Calculated properties

monoclinic Pt3Si, Pb(Si) defect, 1-in-8 replacement | DFT (r2SCAN) | density of states within about 0.4 eV of the Fermi energy 0.322 states/eV per atom
BaIr2In5 [Immm, orthorhombic] | DFT (PBEsol) | cell volume per atom 23.6 Å3/atom
Tl3GaS4 [I422, tetragonal] | DFT (r2SCAN) | direction-averaged hole mass m_h (harmonic mean) 0.513 m0
Ta4Mo2C5 [C2, monoclinic] | hybrid DFT (HSE06) | density of states within about 0.4 eV of the Fermi energy 0.318 states/eV per atom